α-GdB3O6; r²SCAN; density: 4.84 g/cm^3; E_compound − E_competing phases: 2 meV per atom; cohesive energy (E_coh): 6.91 eV atom⁻¹
YCo2H6 (P6/mmm); r²SCAN; density: 5.13 g/cm^3; cohesive energy (E_coh): 3.38 eV atom⁻¹; N(EF): 0.081 per eV per atom
La3SnI3 (I4132); r²SCAN+rVV10; density: 5.65 g/cm^3; E_compound − E_competing phases: -30 meV per atom; cohesive energy (E_coh): 4.33 eV atom⁻¹; N(EF): 0.44 per eV per atom
ZrTiSi2 (Pmn21); r²SCAN; density: 5.00 g/cm^3; E_compound − E_competing phases: 20 meV per atom; cohesive energy (E_coh): 5.80 eV atom⁻¹; N(EF): 0.24 per eV per atom
YMnGe2 (Pbam); r²SCAN; density: 6.31 g/cm^3; E_compound − E_competing phases: 32 meV per atom; cohesive energy (E_coh): 4.37 eV atom⁻¹; N(EF): 0.37 per eV per atom
LaMg2H7 (P41212); r²SCAN; density: 3.38 g/cm^3; E_compound − E_competing phases: 0 meV per atom; cohesive energy (E_coh): 2.80 eV atom⁻¹; vs expt.: density = 3.349 g/cm³
Li2NiGe2 (I41/amd); r²SCAN; density: 5.09 g/cm^3; E_compound − E_competing phases: 20 meV per atom; cohesive energy (E_coh): 3.44 eV atom⁻¹; N(EF): 0.37 per eV per atom
ZnIn2O4 (Imma); r²SCAN; density: 6.74 g/cm^3; cohesive energy (E_coh): 4.24 eV atom⁻¹